Calculated properties

CH$_{3}$C(CH$_{3}$)CH$_{3}$* → CH$_{3}$C(CH$_{2}$)CH$_{3}$* + H* on Ru(10$\bar{1}$1) was studied in rev-vdW-DF2 (remark: not checked against measurements), where its reaction energy E$_{rxn}$, non-interacting separate adsorbates equals -0.87 eV.